A (001) slab of Pd<sub>4</sub>Mn (space group I4/m) (d<sub>slab</sub> = 7.8 Å) was studied in DFT-LDA (remark: not the ground state), where its density of states within about 0.2 eV of the Fermi level equals 1.122 states/eV per atom, its spin polarisation near the Fermi level equals 24.35 % and its largest spin moment on one atom equals 3.952 μB.

The (110) surface of Y3PdZn2 (space group P4/mmm) (5.0 Å film) was studied in GGA-PBEsol, where its density of states within about 0.2 eV of the Fermi level equals 1.190 states/eV per atom.